Computed values

With r²SCAN, we obtain for polar Pca2₁ HfO2 with cation-site fractions of 6.25% La and 3.12% Mo (fully relaxed, one Hf29La2MoO64 SQS, uniform shift-across (SA) switching path through Pbcm, O passing through the cation planes) (remark: the same calculation in r2SCAN+rVV10 missed its lab check; real films switch at far lower fields) an intrinsic coercive field from the maximum slope of the switching path, forward of 18.2 MV/cm and an intrinsic coercive field from the maximum slope of the switching path, backward of 18.1 MV/cm. Calculations on [FeCl3(OH)]⁻(aq) (tetrahedral, sextet) with ωB97M-V/SMD//B3LYP-D4 with no outer waters yield a lowest Fe–Cl WBI of 0.51, a highest iron–chlorine Wiberg bond order of 0.52 and a Fe–OH Wiberg bond index of 0.61. Calculations on the aqueous reaction HF + Zr(OH)3(OSi(OH)3) → SiF(OH)3 + Zr(OH)4 (undissociated molecules at 1 mol/L in pure water, no explicit solvent) with DLPNO-CCSD(T)/CBS//B3LYP-D4 plus ωB97M-V/SMD solvation (remark: checked against only a few measurements; the continuum hydrates HF too weakly) yield a ΔG at 25 °C of -19.3 kJ mol⁻¹. With detailed balance with unit sticking on rev-vdW-DF2, we obtain for adsorbed SiBr3I on the silicon-terminated (210) surface of TiSi (indexed with b < c < a) (remark: this method missed its lab check on binding energies; some starts fell apart, so it may be short-lived) a log₁₀ of the desorption rate coefficient in s⁻¹ at 200 °C of 7.5, a log₁₀ of the desorption rate coefficient in s⁻¹ at 300 °C of 9.1 and a log₁₀ of the desorption rate coefficient in s⁻¹ at 400 °C of 10.2. With RPBE, we obtain for the vacancy-mediated jump of one V solute atom into an adjacent vacant Ta site in Ta in Im-3m, No. 229 (hop length 2.86 Å, hop vector (0.5, 0.5, 0.5) in units of the lattice vectors a, b, c) (remark: not checked against measurements; not relaxed in its magnetic state) a migration energy Em of 0.60 eV. With scalar-relativistic r2SCAN, we obtain for an isolated pair of neutral He and La atoms (lowest electronic state found) a highest occupied molecular orbital energy at a separation of 0.8 Å of -3.16 eV, a highest occupied molecular orbital energy at a separation of 0.9 Å of -3.24 eV, a highest occupied molecular orbital energy at a separation of 1 Å of -3.25 eV, a highest occupied molecular orbital energy at a separation of 1.1 Å of -3.23 eV, a highest occupied molecular orbital energy at a separation of 1.2 Å of -3.19 eV and a highest occupied molecular orbital energy at a separation of 1.3 Å of -3.14 eV. Calculations on an isolated pair of neutral Cl and Tc atoms (lowest electronic state found, spin-unrestricted) with scalar-relativistic CCSD(T) (remark: unlike r2SCAN's) yield a N↑ − N↓ at 1.3 Å separation of 0.00, a N↑ − N↓ at 1.4 Å separation of 0.00 and a N↑ − N↓ at 1.5 Å separation of 2. Calculations on Pd substituting for Al (Pd_Al) in alpha-Al2O3 in R-3c, No. 167 (overall spin moment 1 μB when the defect charge is -2, 0 μB when it is -3) with r²SCAN (remark: such energies were too low in their lab check) yield a vertical photoionisation energy for electron release from charge state -3 of 2.90 eV and a vertical photoluminescence energy for hole capture at charge -3 of 4.25 eV. With r²SCAN, we obtain for a Zn atom (neighbours O at 1.84, 1.87 and 1.98 Å; nearest metal Zn at 2.87 Å; 2.41 Å from the defect) at an O vacancy (charge +2; the missing O was bonded to 2 In, 1 Ga and 1 Zn; nearest metals In at 2.1 Å, Zn at 2.4 Å, Ga at 2.4 Å, In at 2.7 Å and In at 3.5 Å) in amorphous In-Ga-Zn-O (In:Ga:Zn = 2:1:1) (remark: such values missed their lab check; a learned potential made the glass; the structure isn't a minimum in HSE06) a zinc-67 quadrupolar coupling C_Q of 52.8 MHz and a ηQ of 0.43. With HSE06 ΔSCF on r2SCAN geometries, we obtain for an O atom (neighbours Ga at 1.81 Å (which has 4 O), Ga at 1.85 Å (4 O), Zn at 1.96 Å (4 O)) in InGaZnO4 (amorphous, low density, 4.75 g/cm³) (pristine, quenched model 5) (remark: not checked against measurements; a learned potential made the glass) a XPS chemical shift ΔEb of the O 1s level relative to its mean in the defect-free film of 0.36 eV. Calculations on the gas-phase reaction Al(C2H5)2(acac) → Al(CH3C(O)CHC(CH2)O)(C2H5) + C2H6 (acac: acetylacetonate) with r2SCAN+rVV10//PBE0-D3(BJ) (remark: the same calculation in ωB97M-V missed its lab check on main-group barriers) yield a ΔH‡ at 298 K for one step of 204.2 kJ mol⁻¹. Calculations on an O atom (bonded to 3 In and 1 Zn; 3.71 Å from the defect) at an O vacancy (charge 0; the missing O was bonded to 4 In; nearest metals In at 1.7 Å, In at 2.2 Å, In at 2.3 Å, In at 2.6 Å and Zn at 3.1 Å) in amorphous In-Zn mixed oxide with a molar In-to-Zn ratio of 1:1 with HSE06 on r2SCAN geometries (remark: such values missed their lab check; a learned potential made the glass; includes a lasting rearrangement of the glass) yield a nuclear quadrupole coupling constant C_Q of ¹⁷O of -1.80 MHz. Calculations on NHNH_ads on ruthenium (10-11) with rev-vdW-DF2 yield a minimum adsorbate–surface N–Ru distance of 2.08 Å, an intramolecular N–H bond length of the adsorbed species of 1.03 Å and a N-N bond length of the adsorbed species of 1.43 Å. Calculations on an O atom (bonded to H and C, and to Ti of the surface; donating an H bond to N) of intact adsorbed EtOH on pristine TiN(100) (coverage 0.86 × 10¹⁴ cm⁻²) with r2SCAN ΔSCF on r2SCAN+rVV10 geometries (remark: not checked against measurements; the hole is probably overscreened in this small cell) yield a core-level O 1s binding-energy shift (relative to O bonded to H and C in gaseous EtOH, after adding the adsorbate-free surface's work function) of -1.79 eV and a final-state (screening) part of the O 1s shift (relative to O bonded to H and C in gaseous EtOH, after adding the adsorbate-free surface's work function) of -2.90 eV. Calculations on an ordered monolayer of the phosphonic acid C11H25O4P (R-PO(OH)2 → RPO3H* + ½ H2, R = 11-hydroxyundecyl) on W(110) (clean surface) (surface density 4.72 molecules per nm², 1 in each cell) with BEEF-vdW on rev-vdW-DF2 geometries (remark: not checked against measurements) yield a reaction energy per molecule relative to the uncoated surface and gas-phase molecules (negative = favorable) of -3.08 eV and a work function of the bare surface of 5.07 eV. With r2SCAN on r2SCAN+rVV10 geometries, we obtain for the reaction Si-O + HCl → Si-Cl + H-O of one molecule with one Si-O bond in OSG (SiCOH) with one methyl group per Si atom (modeled as Si22C22O33H66) (at the bond with the lowest-energy activated complex found) (remark: barely checked against measurements; the glass is a bond-switching model; probably about 0.2 eV too low, to judge by coupled cluster on molecules) a reaction barrier measured from the molecule's most stable state beside the bond of 1.32 eV.